DFT-HSE06 predicts that Ti5WRe4 in P4/mmm (at 4 GPa) has a V/N of 14.8 Å^3/atom.